Computed values

Formula & Symmetry & Case & Theory & Remark & Quadrupole coupling eQVzz/h of ²⁷Al [MHz] & Net spin on the atom (in its Voronoi cell) [electrons] \\
\hline
alpha-Al2O3 & R-3c & vacancy of Al, charge +2, spin 3/2, about C1 symmetry, nucleus: Al with 6 O at 1.82 to 1.99 Å, 1.94 Å from the atom with the most spin & r²SCAN on HSE06 geometries & a lower, rearranged state exists; the state is in doubt & 3.20 & -0.006 \\